DFT results

| Crystal | Symmetry | Theory | Volume [Å³ per atom] |
|---|---|---|---|
| NaAgTl2S2Se2 | C2 | PET-OMAD-S (machine-learned potential) | 27.9 |